Computed values

According to DFT (LDA), cubic gallium nitride (+0.75% uniaxial strain along [001]) has an ε∞ (isotropic average) of 6.160 and an orientationally averaged refractive index in the long-wavelength limit of 2.482. Experiment gives unstrained GaN (zinc blende, F-43m) an electronic permittivity of 5.35 (single crystal, 300 K). Experiment gives unstrained GaN (β, cubic, F-43m) a refractive index of 2.349 (single crystal, at 500 nm, 298 K). At the DFT-PBEsol level, zinc-blende BeS in F-43m shows an ε∞ (isotropic average) of 5.394, an orientationally averaged refractive index in the long-wavelength limit of 2.322 and an optical birefringence (extraordinary minus ordinary) of 0.000.